Simulation summary

crystal & system & method & remark & result \\
\hline
amorphous HfO2 with 6.7 OH per nm² & reaction O-H* + HfCl4 → O-HfCl3* + HCl at a full inhibitor layer of butylphosphonic acid (bound by BuPO3H2 + OH* → PC4H10O3* + H2O; 3.3 per nm²), 1.19 nm² cell & r²SCAN+rVV10 & not checked against measurements; one patch of a glass that a learned potential made & reaction energy with the products still adsorbed, referenced to the separated reactants -0.48 eV; E(separated products) − E(separated reactants) -0.67 eV \\
Ir(CH3C(O)CC(CH3)O)(CO)2(ads) → Ir(CO)2(ads) + CH3C(O)CC(CH3)O(ads) on Ir(211) & - & optB88-vdW//rev-vdW-DF2 & this method puts whole depositions too far uphill & ΔE_r (each adsorbed species calculated separately) -0.62 eV \\
the reaction MoF6* + B* → MoF5* + BF* on Mo(110) precovered with 23.2 B per nm² & 1.12 nm² cell & optB88-vdW//rev-vdW-DF2 & this method puts whole depositions too far uphill; a ligand has nearly left the adsorbed molecule & ΔE_r (each adsorbed species calculated separately) -1.98 eV \\
reaction Ru(dmpd)2* + O* → Ru(CH3C(CH)CHC(CH2)CH3)(dmpd)* + OH* on Ru(0001) & dmpd: 2,4-dimethylpentadienyl & rev-vdW-DF2 & this method puts whole depositions too far uphill & ΔE_r (each adsorbed species calculated separately) -2.64 eV \\
Cu(100), with half a layer of Cl in fourfold hollows (c(2×2)) & reaction SiMe3(NMe2) → C5H14NSi* + H* (by C-H scission, with the H going to the surface's Cl; SiMe3(NMe2) = (dimethylamino)trimethylsilane), supercell area of 1.01 nm² & optB88-vdW//r²SCAN+rVV10 & not checked against measurements & annealed-surface reaction energy, separated reactants to adsorbed products 0.36 eV \\
pristine (100) surface of TiN & reaction Mo(MeCp)(CO)2(NO) → Mo(MeCp)(CO)2* + NO* (Mo(MeCp)(CO)2(NO) = dicarbonyl(methylcyclopentadienyl)(nitrosyl)molybdenum), supercell area of 1.16 nm² & rev-vdW-DF2//r²SCAN+rVV10 & not checked against measurements & annealed-surface reaction energy, separated reactants to adsorbed products -1.22 eV \\
clean W(110) & reaction WOCl4 → WOCl3* + Cl* at a full inhibitor layer of butanethiol (bound by BuSH → C4H9* + S* + ½ H2; 2.7 per nm²), less one molecule per cell,, supercell area of 1.48 nm² & optB88-vdW//r²SCAN+rVV10 & not checked against measurements & reaction energy with the products still adsorbed, referenced to the separated reactants -3.83 eV \\
the reaction B2* → 2 B* on Si-terminated PtSi(011) (axes b < a < c) & - & RPBE//rev-vdW-DF2 & not checked against measurements & ΔE_r (each adsorbed species calculated separately) 0.49 eV \\
reaction dmap* + NH3* → Hdmap* + NH2* on Ni(111) & Hdmap: 1-dimethylamino-2-propanol, dmap: 1-dimethylamino-2-propoxide & r²SCAN+rVV10//rev-vdW-DF2 & not checked against measurements & ΔE_r (each adsorbed species calculated separately) 1.18 eV \\
reaction Mo((CH3)3CN)(N(CH3)2)2* → Mo((CH3)3CN)(N(CH3)2)* + N(CH3)2* on Si-terminated tetragonal MoSi2(112) & - & RPBE//rev-vdW-DF2 & this method puts whole depositions too far uphill & ΔE_r (each adsorbed species calculated separately) -0.87 eV \\
amorphous Si3N4 with 4.3 NH2 and 4.3 NH per nm² & reaction NH2* + benzotriazole → C6H4N3* + NH3, 1.16 nm² cell & optB88-vdW//r²SCAN+rVV10 & not checked against measurements; its edge-sharing tetrahedra may be unusually reactive; one patch of a glass that a learned potential made; the slab has a lower form & reaction energy with the products still adsorbed, referenced to the separated reactants -0.84 eV; E(separated products) − E(separated reactants) -0.30 eV; energy required to desorb the gaseous product 0.54 eV \\
amorphous MoO3 with 4.1 OH per nm² (a model of molybdenum's native oxide) & reaction OH* + EtOH → OEt* + H2O (EtOH = ethanol), 1.46 nm² cell & ωB97M-V//r²SCAN+rVV10 & not checked against measurements; one patch of a glass that a learned potential made & E(separated products) − E(separated reactants) -0.22 eV \\
a-SiO2 with a surface Si-CH3 concentration of 4.1 × 10¹⁴ cm⁻² & etch step (*O)3Si(CH3) + HF(g) + HF(g) → (*O)2SiF(CH3) + *OH + HF(g) (HF breaking the Si-O back bond, with a second HF as the proton's relay), surface Si with pre-reaction bonds to O of 1.62, 1.64 and 1.67 Å and to C of 1.85 Å, of which the 1.62 Å one breaks, lateral cell area 1.45 nm² & HSE06-D3(BJ)//r²SCAN+rVV10 with a CCSD(T) cluster correction & not checked against measurements; may include the release of crowding strain; one patch of a glass that a learned potential made; one site of one small amorphous model & net energy change from isolated reactants to isolated products -0.07 eV; ΔE (separated reactants → adsorbed products) -0.39 eV \\
dissociation step *CCC → *C2 + *C on the Si-terminated (110) facet of Mo3Si & - & rev-vdW-DF2 & not checked against measurements & ΔE_r (each adsorbed species calculated separately) 0.30 eV \\
H-transfer step from adsorbed CH3CH2CH2CH to the Rh(111) surface, CH3CH2CH2CH* → CH3CH2CH2C* + H* & - & RPBE//rev-vdW-DF2 & not checked against measurements & ΔE_r (each adsorbed species calculated separately) -0.68 eV \\
TaI5* + AlH3* → AlH3I* + TaI4* on Al3Ta(110) (Al termination) & - & r²SCAN+rVV10//rev-vdW-DF2 & this method puts whole depositions too far uphill & ΔE_r (each adsorbed species calculated separately) -1.13 eV \\
the reaction TiF4* + Si* → TiF3* + SiF* on Si-terminated C54-TiSi2(111) precovered with 8.8 Si per nm² & 1.36 nm² cell & RPBE//rev-vdW-DF2 & this method puts whole depositions too far uphill & ΔE_r (each adsorbed species calculated separately) 0.13 eV \\
otherwise clean Si(001)-2×1 & reaction SiHCl* → Si* + HCl(g) (elimination from an adsorbed fragment; the group's Cl leaves with one of its own H atoms) bridging neighbouring atoms of two dimers in one row (Si and Si), 2.36 nm² cell & rev-vdW-DF2//r²SCAN+rVV10 & not checked against measurements; a state with two lone dangling bonds may have a lower, spin-polarized form & ΔE_rxn (separated products) 1.93 eV \\
dissociation of adsorbed Al(CH3)F into adsorbed Al(CH3) and an adsorbed F atom on Al-terminated γ-TiAl(110) & - & RPBE//rev-vdW-DF2 & this method puts whole depositions too far uphill & ΔE_r (each adsorbed species calculated separately) 0.33 eV \\